tetragonal Ag2BiSbF8 (space group No. 139)
functional: rMS-RPBEl
remark: doubtful
hole mass (harmonic mean over directions): 7.060 m_e

tetragonal KHBr2 (space group No. 140)
functional: LDA
remark: doubtful
hole mass (harmonic mean over directions): 1.040 m_e